Simulation summary

formula, space group, method, result
Rh2GaP, P21/c, r2SCAN, EFG tensor eigenvalue Vzz for Ga -5.23 ×10²¹ V/m²; asymmetry parameter of the electric field gradient at Ga 0.93; modulus of the gallium nuclear quadrupole coupling e²Qq/h 21.6 MHz; highest nuclear quadrupole resonance frequency of gallium 12.3 MHz; EFG tensor eigenvalue Vzz for P -3.10 ×10²¹ V/m²; asymmetry parameter of the electric field gradient at P 0.90
Ti2NiIr2AuAl2, P-4m2, r2SCAN, EFG tensor eigenvalue Vzz for Ti -1.43 ×10²¹ V/m²; asymmetry parameter of the electric field gradient at Ti 0.42; modulus of the titanium nuclear quadrupole coupling e²Qq/h 8.57 MHz; highest nuclear quadrupole resonance frequency of titanium 1.80 MHz; EFG tensor eigenvalue Vzz for Ni -4.10 ×10²¹ V/m²; asymmetry parameter of the electric field gradient at Ni 0.00
tetragonal ScMnRh2, #123, r2SCAN, EFG tensor eigenvalue Vzz for Sc -0.52 ×10²¹ V/m²; asymmetry parameter of the electric field gradient at Sc 0.00; modulus of the scandium nuclear quadrupole coupling e²Qq/h 2.79 MHz; highest nuclear quadrupole resonance frequency of scandium 0.598 MHz; EFG tensor eigenvalue Vzz for Mn 0.46 ×10²¹ V/m²; asymmetry parameter of the electric field gradient at Mn 0.00
tetragonal RbKNa2Te2, #99, r2SCAN+rVV10, EFG tensor eigenvalue Vzz for Rb 1.59 ×10²¹ V/m²; asymmetry parameter of the electric field gradient at Rb 0.00; modulus of the rubidium nuclear quadrupole coupling e²Qq/h 5.14 MHz; highest nuclear quadrupole resonance frequency of rubidium 2.57 MHz; EFG tensor eigenvalue Vzz for K 0.46 ×10²¹ V/m²; asymmetry parameter of the electric field gradient at K 0.00
tetragonal Sr2LaPd2, #127, r2SCAN, EFG tensor eigenvalue Vzz for Sr 4.84 ×10²¹ V/m²; asymmetry parameter of the electric field gradient at Sr 0.57; modulus of the strontium nuclear quadrupole coupling e²Qq/h 35.7 MHz; highest nuclear quadrupole resonance frequency of strontium 5.78 MHz; EFG tensor eigenvalue Vzz for La 8.26 ×10²¹ V/m²; asymmetry parameter of the electric field gradient at La 0.00
trigonal TiVAs2, #164, r2SCAN, EFG tensor eigenvalue Vzz for Ti -4.41 ×10²¹ V/m²; asymmetry parameter of the electric field gradient at Ti 0.02; modulus of the titanium nuclear quadrupole coupling e²Qq/h 26.4 MHz; highest nuclear quadrupole resonance frequency of titanium 5.65 MHz; EFG tensor eigenvalue Vzz for V -2.04 ×10²¹ V/m²; asymmetry parameter of the electric field gradient at V 0.02
triclinic C11H8N2OPbS, #2, r2SCAN+rVV10, EFG tensor eigenvalue Vzz for S 20.4 ×10²¹ V/m²; asymmetry parameter of the electric field gradient at S 0.07; modulus of the sulfur nuclear quadrupole coupling e²Qq/h 34.2 MHz; highest nuclear quadrupole resonance frequency of sulfur 17.1 MHz
orthorhombic SbOF3, #74, r2SCAN+rVV10, EFG tensor eigenvalue Vzz for Sb 37.5 ×10²¹ V/m²; asymmetry parameter of the electric field gradient at Sb 0.38; modulus of the antimony nuclear quadrupole coupling e²Qq/h 492 MHz; highest nuclear quadrupole resonance frequency of antimony 144 MHz; EFG tensor eigenvalue Vzz for O -14.5 ×10²¹ V/m²; asymmetry parameter of the electric field gradient at O 0.82
tetragonal Sr2FeSnO6, #123, r2SCAN+U, EFG tensor eigenvalue Vzz for Sn -2.88 ×10²¹ V/m²; asymmetry parameter of the electric field gradient at Sn 0.00
tetragonal TbZn2PN4, #121, r2SCAN, EFG tensor eigenvalue Vzz for Zn 7.97 ×10²¹ V/m²; asymmetry parameter of the electric field gradient at Zn 0.00; modulus of the zinc nuclear quadrupole coupling e²Qq/h 23.5 MHz; highest nuclear quadrupole resonance frequency of zinc 7.05 MHz; EFG tensor eigenvalue Vzz for P 0.95 ×10²¹ V/m²; asymmetry parameter of the electric field gradient at P 0.00
orthorhombic Sc7Co2S2, #44, r2SCAN, EFG tensor eigenvalue Vzz for Co 6.31 ×10²¹ V/m²; asymmetry parameter of the electric field gradient at Co 0.87; modulus of the cobalt nuclear quadrupole coupling e²Qq/h 64.1 MHz; highest nuclear quadrupole resonance frequency of cobalt 12.6 MHz
Na2(NH3)2B12H12, P-3m1, r2SCAN+rVV10, EFG tensor eigenvalue Vzz for Na -1.81 ×10²¹ V/m²; asymmetry parameter of the electric field gradient at Na 0.00; modulus of the sodium nuclear quadrupole coupling e²Qq/h 4.56 MHz; highest nuclear quadrupole resonance frequency of sodium 2.28 MHz; EFG tensor eigenvalue Vzz for N -7.60 ×10²¹ V/m²; asymmetry parameter of the electric field gradient at N 0.00